Simulation summary

compound & system & functional & remark & thermodynamic charge transition level ε(-1/-2) referenced to the Si$_{0.75}$Ge$_{0.25}$ valence band maximum [eV] & thermodynamic transition level (-1/-2), energy below the conduction band edge of Si$_{0.75}$Ge$_{0.25}$ [eV] & -1/-2 trap level above the valence band edge of amorphous SiO$_2$ [eV] & CTL (-1/-2) depth below the a-SiO$_2$ CBM [eV] \\
\hline
near-interface V_Si in a SiO$_2$/Si$_{0.75}$Ge$_{0.25}$(001) stack (Si$_{0.75}$Ge$_{0.25}$ strained to Si) & 2.2 Å into Si$_{0.75}$Ge$_{0.25}$ from interface 1, local environment 1 Ge + 3 Si & HSE06 & one site in one model; one charge is only metastable; includes a wider rearrangement of the stack; the carrier is trapped on other atoms nearby; its rebonding leaves an atom further out short of a bond; not converged with the cell's size; this method missed its lab check & 1.02 & -0.10 & 4.76 & 2.71 \\